Simulation summary

romarchite (stannous oxide), Mn_i
functional: r²SCAN+rVV10 with HSE06 band edges
remark: a lower state may be missing; a further charge may be stable; this method missed its lab check
most positive thermodynamically stable charge state: 1 e
q_min (lowest stable charge state): 0.00 e

wurtzite ZnO (space group P63mc), Na on Zn's site next to a vacancy of O, charge 0, spin 1/2, about Cs symmetry, nucleus: O with 4 Zn at 1.93 to 2.01 Å, 4.6 Å from the atom with the most spin
functional: PBEsol on HSE06 geometries
remark: this charge is never the stable one
¹⁷O A_iso: -12.7 MHz
anisotropic part b of the ¹⁷O hyperfine interaction (A∥ = a_iso + 2b): -3.55 MHz
eQV_zz/h at the ¹⁷O nucleus: -1.02 MHz
Voronoi atomic spin population ρ: 0.023 electrons

bare CoSi2(111), ending in a Si-Co-Si trilayer, surface Co atom (bonded to 7 Si, and to In of the adsorbate; 0.6 Å below the adsorbate-free surface's top heavy atom; one of 3 alike) beside reacted InMe3 (split into CH3In (on Co and Si), CH3 (on Co and Si) and CH3 (on Si)), coverage 0.91 per nm²
functional: r²SCAN ΔSCF on r²SCAN+rVV10 geometries
remark: its lab check passed, but had no case like this; its calibration, in a metal, may not carry over; other products may be lower
Co 2p3/2 binding energy (referenced to the Fermi level, calibrated to one measured line): 778.33 eV

the gas-phase ion-pair formation e⁻ + ZrCl2(NMe2) → ZrCl2⁻ + NMe2⁺ (rearranged) + e⁻
functional: CCSD(T)//ωB97X-D3(BJ)
remark: not checked against measurements
0 K thermochemical threshold energy: 8.42 eV